Simulation summary

With r2SCAN molecular dynamics, we obtain for the recoil ejection of Hf from the surface of hydroxylated monoclinic HfO2(-111) surface carrying 2.3 terminal and 2.3 bridging OH per nm², modified by Cl substitution of OH at 0.8 per nm² (kick along the outward normal to the Hf atom, which has 6 Hf-O and 1 Hf-Cl bonds to the surface and lies 1.91 Å below the highest atom, 1.31 nm² cell at 0 K, one trajectory after a recoil of 23.75 eV, the departing fragment being the kicked atoms with any ligands that hung on them, less any that have broken away) a Δz(t = 10.3 fs) of the outgoing fragment of 0.51 angstrom, a Δz(t = 20.8 fs) of the outgoing fragment of 1.00 angstrom, a Δz(t = 32.8 fs) of the outgoing fragment of 1.51 angstrom, a Δz(t = 46.3 fs) of the outgoing fragment of 2.00 angstrom, a Δz(t = 64.3 fs) of the outgoing fragment of 2.53 angstrom and a Δz(t = 86.8 fs) of the outgoing fragment of 3.00 angstrom.